First-principles data

TaTe4 (P4/mcc), r2SCAN structure by r2SCAN + spin-orbit coupling + Boltzmann transport with a constant mean free path (remark: not checked against measurements; without dispersion, so weakly bound layers or chains may lie too far apart) => transverse orbital magnetoresistance ratio averaged over three axes for field times mean free path of 100 T nm 1.3 %, transverse orbital magnetoresistance ratio averaged over three axes for field times mean free path of 1000 T nm 37 %, orbital Δρ$_{∥}$/ρ$_{0}$ averaged over three axes at Bℓ = 100 T·nm 0.66 %, orbital Δρ$_{∥}$/ρ$_{0}$ averaged over three axes at Bℓ = 1000 T·nm 19 %
Ga$_{2}$O$_{3}$ with an amorphous structure, O atom (bonded to 3 Ga; 3.72 Å from the defect) at an O vacancy (charge 0; the missing O was bonded to 3 Ga; nearest metals Ga at 1.2 Å, Ga at 1.9 Å, Ga at 2.5 Å, Ga at 3.3 Å and Ga at 3.4 Å) by LAK on r2SCAN geometries (remark: such values missed their lab check; a learned potential made the glass; includes a lasting rearrangement of the glass) => C_Q (e²qQ/h) of ¹⁷O 3.05 MHz
pristine (010) facet of Pnma NiSi (smallest lattice constant b), Al atom (in C4H10AlO; bonded to O and C, and to Ni and Si of the surface) of reacted AlMe2(OiPr) (split into C4H10AlO (on Ni and Si) and CH3 (on Si)), coverage 0.44 × 10¹⁴ cm⁻² by r2SCAN+rVV10 (remark: the thin slab distorts; the surface is metastable, as it has a lower form; other products may be lower) => r(Al-O) 1.94 Å, r(Al-C) 1.97 Å, Al–Ni bond length to the surface 2.43 Å, Al–Si bond length to the surface 2.51 Å, height h above the top non-H atom of the adsorbate-free slab 1.5 Å
α-quartz SiO$_{2}$, Cu-C pair ($\mathrm{Cu_{i}}$–$\mathrm{C_{O}}$), charge 0, spin 1/2, about C1 symmetry, nucleus: C with 2 Si at 1.76 Å and 1 Cu at 1.82 Å, part of the defect and with the most spin by r2SCAN on HSE06 geometries (remark: in a test radical the isotropic part was over 25% off the all-electron value) => ¹³C Fermi contact term a 114 MHz, ¹³C anisotropic hyperfine parameter b (A∥ = a + 2b) 59.3 MHz